{"compound": "Sc₆RuGa₂", "space_group": "#189", "method": "r²SCAN", "electronic density of states at the Fermi level N(EF) [per eV per atom]": 0.69}
{"compound": "TlNi₂S₂", "space_group": "#139", "method": "r²SCAN", "electronic density of states at the Fermi level N(EF) [per eV per atom]": 0.66}
{"compound": "AuF", "space_group": "#11", "method": "r²SCAN+rVV10", "electronic density of states at the Fermi level N(EF) [per eV per atom]": 0.057}
{"compound": "BaSrAg2O4", "space_group": "I4/mmm", "method": "r²SCAN", "electronic density of states at the Fermi level N(EF) [per eV per atom]": 0.15}